Simulation summary

Compound, Space group, System, Theory, Remark, Result
reaction SiOCH(CH3)2* → CH3CH(CH3)O* + Si* on Si-terminated C49-TiSi2(021) (axes a < c < b), -, -, rev-vdW-DF2, -, O-Si distance in the transition state (breaking bond) 2.17 Å; magnitude of the transition state's imaginary frequency (rigid slab) 86 cm-1; net Bader charge on the adsorbate in the transition state -0.75 e; zero-point correction to the forward barrier -0.03 eV
monoclinic ZrO2, P21/c, interstitial Cl, G0W0@r2SCAN + r2SCAN relaxation energies, a lower state may be missing; an unsure finite-size correction; the host's gap may be too narrow; not converged with the cell's size; not checked against measurements, transition level above valence band (+3/+1) 1.27 eV
bare W(110), -, "reaction [C5H4N]* + Mo(CO)6 → [C5H4N]Mo(CO)5* + CO at a full inhibitor layer of pyridine (bound by pyridine → C5H4N* + ½ H2; 4.7 per nm²), 1.48 nm² cell", r2SCAN+rVV10, not checked against measurements, reaction energy (from the separated reactants to the adsorbed products) 1.56 eV; reaction energy (from the separated reactants to the separated products) 1.68 eV
gas-phase ion-pair formation e⁻ + GaCl(OEt) → Ga(OEt)⁺ + Cl⁻ + e⁻, -, -, CCSD(T)//ωB97X-D3(BJ), not checked against measurements, thermochemical threshold energy at 0 K 7.60 eV